Formula	Space group	Case	Method	Nearest-neighbour Ce–As distance, charge state 0 [Å]	off-center displacement of Ce (charge state 0) [Å]
cubic BAs	F$\bar{4}$3m	boron-site cerium (CeB)	DD-RSH-CAM	2.63	0.94